Calculated properties

Compound; Symmetry; Functional; Result
orthorhombic Hf1 Ni10 Y1; Pmmm, No. 47; r2SCAN meta-GGA; computed band gap 0.00 eV
monoclinic Cl1 Mn1 O4 S1; C2/c, No. 15; r2SCAN+U; mean spins with what they induce (Mn) 4 μB
monoclinic Pt1 Rh6 Sn1; C2/m, No. 12; r2SCAN meta-GGA; "magnetisation 0.11 T; spin polarisation at Fermi level 9 %"
rhombohedral F12 Ga3 Li1 Rb2; R-3m, No. 166; r2SCAN + spin-orbit coupling; "valence spin splitting 0.00 meV; valence spin splitting coefficient α 0.00 eV Å; conduction spin splitting 0.00 meV; conduction spin splitting coefficient α 0.00 eV Å"
rhombohedral Au1 Pd3 Sr2; R-3m, No. 166; r2SCAN meta-GGA; "field gradient Vzz (Sr) 0.19 ×10²¹ V/m²; field gradient's asymmetry (Sr) 0.00; quadrupole coupling size (Sr) 1.39 MHz; highest NQR line (Sr) 0.232 MHz; field gradient Vzz (Pd) -11.8 ×10²¹ V/m²; field gradient's asymmetry (Pd) 0.10"
YTa3O9; P1; r2SCAN shifted to the HSE06 gap; "onset of direct absorption at 1 per μm 4.77 eV; computed onset above band gap 0.24 eV; onset of direct absorption at 10 per μm 5.09 eV; direct absorption at 589 nm 0.00 per μm; efficiency of an ideal solar cell 0.5 μm thick by direct absorption 0.0 %"
rhombohedral Ni1 Pd3 Sb12; R-3, No. 148; r2SCAN+rVV10; "field gradient Vzz (Ni) -1.18 ×10²¹ V/m²; field gradient's asymmetry (Ni) 0.00; quadrupole coupling size (Ni) 4.64 MHz; highest NQR line (Ni) 2.32 MHz; field gradient Vzz (Pd) -1.01 ×10²¹ V/m²; field gradient's asymmetry (Pd) 0.58"
C13H10Cl2N2PtS; P-1; r2SCAN+rVV10; mean electron mass 31.00 electron masses
orthorhombic Si4 Ti2 Y1; Immm, No. 71; r2SCAN meta-GGA; "permittivity at 633 nm (ε1) -1.3; permittivity at 633 nm (ε2) 19"
tetragonal Ir2 Mg1 Pa2; P4/mbm, No. 127; r2SCAN meta-GGA; mean interband ε2 from 800 to 2500 nm 48
hexagonal Fe3 Sc2 V1; P63/mmc, No. 194; r2SCAN meta-GGA; "nearest neighbours (Fe–Fe) 2.47 Å; nearest neighbours (V–Fe) 2.54 Å; nearest neighbours (Sc–Fe) 2.93 Å"
hexagonal Mg15 Mn1; P-6m2, No. 187; r2SCAN meta-GGA; "plasma frequency 4.99 eV; rms Fermi velocity 7.43 ×10⁵ m/s; resistivity times mean free path 16.0 ×10⁻¹⁶ Ω m²; lowest plasma frequency 4.53 eV; highest plasma frequency 5.21 eV; resistivity times mean free path along best axis 14.7 ×10⁻¹⁶ Ω m²"